* 4H-SiC [P63mc], F on C's site next to Ti on Si's site, 4H polytype, charge +3, on the C site with 4 Si at 1.88 to 1.90 Å and the Si site with 4 C at 1.88 to 1.89 Å, atom: C with 3 Si at 1.88 to 1.89 Å and 1 Ti at 1.96 Å, 2.0 Å from the defect: r²SCAN ΔSCF (remark: such values missed their lab check) C 1s core-level shift relative to the same site in the perfect crystal 0.83 eV, C 1s core-level binding energy shift relative to the average over C sites in the perfect crystal 0.80 eV, C 1s BE shift due to initial-state effects, relative to the same lattice site in the pristine bulk 1.03 eV, final-state contribution to the C 1s core-level shift relative to the same site in the perfect crystal -0.20 eV